{"formula": "vacancy-compensated Tm-doped ZrO₂ in the antipolar Pbca structure, 12.5% Tm on cation sites, 3.12% V_O on O sites", "case": "stress-free, one quasi-random Zr28Tm4O62 cell", "xc": "DFT (LDA)", "remark": "not checked against measurements", "min(apc, bpc, cpc) [Å]": 5.040, "pseudocubic lattice parameter bpc, with apc ≤ bpc ≤ cpc [Å]": 5.077, "longest pseudocubic lattice parameter [Å]": 5.201}